formula & case & method & remark & shortest bond length Hf-O [Å] & longest bond length Hf-O [Å] & bond length Hf-Cl (to the adsorbate) [Å] \\
\hline
hydroxylated ($\bar{1}$11) surface of monoclinic HfO$_2$ with 2.3 terminal and 2.3 bridging OH groups per nm² & surface Hf atom (bonded to 6 O, and to Cl of the adsorbate; 2.0 Å below the adsorbate-free surface's top heavy atom) beside reacted SiMe3Cl (split into C3H9Si (on O) and Cl (on Hf)), surface coverage 0.76 nm⁻² & r2SCAN+rVV10 & other products may be lower & 2.07 & 2.24 & 2.52 \\